At the PBE0-D3(BJ)/SMD//B3LYP-D4 level, the aqueous cleavage of the Si-Br bond of SiH2(SiH3)-Br (a cluster model of silicon after a halogen's etch) by OH⁻ (3 further explicit waters, etchant at 1 mol/L, direct path with no adduct) (remark: this method missed its lab check) shows a ΔG_RC relative to isolated reactants (T = 25 °C) of 33.5 kJ mol⁻¹ and a G(product complex) − G(separated reactants) at 25 °C of -94.0 kJ mol⁻¹. At the DFT (r2SCAN) level, wurtzite AlN co-doped with Ca (8.33% of cation sites) and Si (8.33% of cation sites) (stress-free, one quasi-random Al40Ca4Si4N48 cell) (remark: the same calculation in r2SCAN+rVV10 missed its lab check) shows an ε_∞ perpendicular to c of 4.34 and an ion-clamped dielectric constant parallel to c of 4.51. At the DFT (r2SCAN) level, the B-doped (20-21)[1-210] symmetric tilt GB in hcp Ru (one solute atom per 0.72 nm²) (remark: this method missed its lab check) shows a lowest segregation energy, referenced to an interstitial site in bulk Ru (negative values favour segregation) of -1.56 eV. At the r2SCAN ΔSCF level, a sulfur–nitrogen defect pair (S_N–N_i) in wurtzite aluminum nitride (P6_3mc, #186) (charge 0, atom: Al with 4 N at 1.86 to 2.31 Å and 1 S at 2.14 Å, 2.1 Å from the defect) (remark: such values missed their lab check, which had only other elements) shows an Al 2p core-level shift relative to the perfect crystal of 0.17 eV, an Al 2p initial-state CLS vs. defect-free bulk of 0.33 eV and a ΔE_B(Al 2p) due to final-state effects (vs. the pristine host) of -0.16 eV. At the ωB97X-D3(BJ) level, gaseous AsClBr2⁺ (doublet, cation of: dibromochloroarsine) shows a distance between As and Cl of 2.078 Å, an As–Br distance (center to ligand) of 2.229 Å, a Br-As-Br bond angle of 111 degrees and a bromine–arsenic–chlorine angle of 109 degrees. At the harmonic transition-state theory on optB88-vdW//rev-vdW-DF2 level, the reaction RhCp(CO)2* + O* → Rh(cyclo[CCHCHCHCH])(CO)2* + OH* on Rh(211) (remark: the same calculation in rev-vdW-DF2 missed its lab check on barriers; a bond is so stretched that an adsorbate may be little more than its pieces; the barrier may be far too high, as the path may not begin at the reactant's lowest pose) shows a lg(k_f/s⁻¹) at 200 °C, site-normalised, unit coverages of -2.2, a lg(k_f/s⁻¹) at 300 °C, site-normalised, unit coverages of 0.4 and a lg(k_f/s⁻¹) at 400 °C, site-normalised, unit coverages of 2.3. At the DFT-PBEsol level, tetragonal (P42/nmc) ZrO2:Sm with Sm at a cation-site fraction of 12.5% and compensating V_O at an O-site fraction of 3.12% (stress-free, one quasi-random Zr28Sm4O62 cell) (remark: not checked against measurements) shows a smallest pseudocubic lattice constant of 5.133 Å, an intermediate axis length of the pseudocubic unit cell of 5.134 Å and a longest edge of the pseudocubic cell of 5.159 Å. At the r2SCAN+rVV10 level, the argon interstitial (Ar_i) in 2H-molybdenum(IV) sulfide (P6_3/mmc, #194) shows a d_NN(Ar–S) at q = 0 of 2.66 Å. At the r2SCAN+rVV10 level, tetragonal (P42/nmc) Hf0.5Zr0.5O2 (clamped to the polar phase's (101) plane at -2% biaxial strain, in its own lowest orientation, one quasi-random Hf16Zr16O64 cell) shows an effective coordination number (ECN) of Hf of 6.6, a mean bond length around Hf of 2.127 Å, an effective coordination number (ECN) of Zr of 6.7, a mean bond length around Zr of 2.140 Å, an effective coordination number (ECN) of O of 3.3 and a mean bond length around O of 2.133 Å. At the DFT (LDA) level, rutile TiO2 with 2 Al for Ti and 1 O vacancy in 16 formula units (lowest arrangement found, (101) film strained 50% of the way to the lattice of SnO2, space group P1, the ideal rutile cell's axes) (remark: not checked against measurements; the rutile cell can't hold a distortion that may lower it; for one orientation of the dopants; the cell is polar, so this may be a frozen ferroelectric's response; undoped rutile TiO2 comes out much too soft; includes local shifts around the defects) shows an ionic polarization P_ion (nominal charges) of 8.8 μC/cm². At the DFT (r2SCAN) level, F_O in low-density a-InGaZnO4 (5.24 g/cm³) (charge +1, as a fluoride ion, with F bonded to In at 2.11 Å, Zn at 2.25 Å, Zn at 2.28 Å, In at 2.29 Å) (remark: a learned potential made the glass) shows a wavenumber of the highest harmonic normal mode of the defect in a frozen host of 403 cm^-1 and a Bader charge on that F atom of -0.80 e. According to r2SCAN+rVV10 on rescaled rev-vdW-DF2 geometries, W in place of one Si atom in the top plane of the Si-terminated hexagonal MoSi2(10-11) surface (remark: the same calculation in rev-vdW-DF2 missed its lab check on pure metals) has a substitution energy E_sub (W on the Si site, elemental solid reference states) of 2.40 eV and a segregation energy relative to the equivalent site 4.5 Å below the surface (negative if this site is favored) of -0.25 eV.